Computed values

When Cu on Ta's site in Ta3N5 (Cmcm) (on the 8f site with 6 N neighbours at a mean 2.09 Å) is calculated with HSE06, the d$_{min}$(Cu–N), q = +2 is 1.81 Å, the off-centre displacement of the Cu atom at charge +2 is 0.54 Å, the d$_{min}$(Cu–N), q = +1 is 1.85 Å, the off-centre displacement of the Cu atom at charge +1 is 0.54 Å, the d$_{min}$(Cu–N), q = -3 is 1.96 Å and the off-centre displacement of the Cu atom at charge -3 is 0.21 Å.